Simulation summary

aqueous conversion of [Te(OH)3(H2O)2]⁺ (distorted square pyramidal, singlet) to [Te(OH)3(H2O)3]⁺ (octahedral, singlet), balanced by liquid water by r2SCAN-D4/SMD//B3LYP-D4 with no outer waters (remark: not checked against measurements) -> ΔG⦵ at 25 °C 3.5 kJ mol⁻¹
reaction cod* → cyclo[CCH2CH2CHCHCH2CH2CH]* + H* on Al-terminated θ-CuAl2(001), cod: 1,5-cyclooctadiene by rev-vdW-DF2 (remark: not checked against measurements) -> ΔE of reaction with adsorbates at infinite separation 0.16 eV
cleavage of chlorine from surface-bound RuCl2(CO)2, with RuCl(CO)2 and Cl both staying adsorbed, on RuAl(100) terminated by aluminum by optB88-vdW//rev-vdW-DF2 (remark: the same calculation in rev-vdW-DF2 missed its lab check; the barrier may be too low, as DFT didn't follow the whole path) -> activation barrier relative to the adsorbed reactant 0.26 eV
gaseous IrHCl3⁺, singlet, cation of: trichlorohydridoiridium by PBE0-D3(BJ)//ωB97X-D3(BJ) -> singlet–triplet electronic energy gap (ET − ES) 0.54 eV
clean tungsten (110) surface, reaction Ru(tmm)(CO)3 → C7H5O3Ru* + H* (by C-H scission; Ru(tmm)(CO)3 = tricarbonyl(trimethylenemethane)ruthenium) at a full inhibitor layer of butanal (bound by butanal → C4H7O* + ½ H2; 4.0 per nm²), 1.48 nm² cell, gas at 10 Pa by transition-state theory on optB88-vdW//r2SCAN+rVV10 (remark: not checked against measurements; an unconfirmed saddle; the inhibitors move aside, over an unknown barrier; with estimated vibrations) -> log10 of the forward rate constant from the adsorbed state (s⁻¹) at 250 °C -10.2
cleavage of the RuCl2–Cl bond in gas-phase RuCl3 by PBE0-D3(BJ)//ωB97X-D3(BJ) (remark: not checked against measurements) -> BDE(0 K) 2.44 eV
silicon–hydrogen bond cleavage by the OH⁻ ion in water for silicon modeled as a SiH2(SiH3)-H cluster, 3 further explicit waters, etchant at 1 mol/L, associative path by r2SCAN-D4/SMD//B3LYP-D4 (remark: this method missed its lab check) -> Gibbs free energy barrier at 25 °C (largest rise from the reactants or any preceding minimum) 61.2 kJ mol⁻¹, log₁₀(k_TST/s⁻¹) per bond (25 °C, [etchant] = 1 M) 2.1
amorphous HfO2 with 6.7 OH per nm², reaction [C2H3O2]* + Hf(MeCp)2Me2 → Me* + [C2H3O2]Hf(MeCp)2Me* (Hf(MeCp)2Me2 = dimethylbis(methylcyclopentadienyl)hafnium) at a full inhibitor layer of acetic acid (bound by AcOH + OH* → C2H3O2* + H2O; 6.7 per nm²), less one molecule per cell,, 1.19 nm² cell by ωB97M-V//r2SCAN+rVV10 (remark: not checked against measurements; one patch of a glass that a learned potential made) -> transition-state energy referenced to the reactants at infinite separation 0.66 eV, surface reaction barrier starting from the adsorbed state 1.61 eV, ΔE, separated reactants → adsorbed products 0.28 eV
isolated neutral Sb–Tl diatomic system, lowest electronic state found, relative to the separate atoms by scalar-relativistic LDA (remark: not checked against measurements) -> potential energy of interaction with the atoms 0.9 Å apart 553.4 eV, potential energy of interaction with the atoms 1 Å apart 350.4 eV, potential energy of interaction with the atoms 1.1 Å apart 222.5 eV
reaction H2* + Cl* → HCl* + H* on Si-terminated C54-TiSi2(111) by r2SCAN+rVV10//rev-vdW-DF2 (remark: not checked against measurements) -> ΔE of reaction with adsorbates at infinite separation 0.55 eV
amorphous phase of In-Ga-Zn-O with 4:1:1 cation stoichiometry, O atom (bonded to 3 In and 1 Ga; 2.73 Å from the defect) at an O vacancy (charge +2; the missing O was bonded to 2 In, 1 Ga and 1 Zn; nearest metals Ga at 2.3 Å, In at 2.3 Å, In at 2.5 Å, Zn at 2.7 Å and In at 3.6 Å) by r²SCAN (remark: not checked against measurements; a learned potential made the glass; includes a lasting rearrangement of the glass; without the cell's charged background, about 0.2 eV higher per unit of positive charge; with the core hole its sign may differ) -> initial-state contribution to the O 1s binding energy shift from the average over O atoms in the defect-free film 0.33 eV, initial-state ΔBE(O 1s) vs. the same atom without the defect 0.42 eV
gaseous [NbBr5]2 by PBE0-D3(BJ) -> shortest Nb-Br bond in the coordination sphere of the central atom 2.412 Å, r_max(Nb–Br), central atom to ligand 2.715 Å, IAO atomic charge at the Nb centre 1.05 e, net Bader charge on the Nb center 2.19 e, M–M distance, where M is the central atom 4.191 Å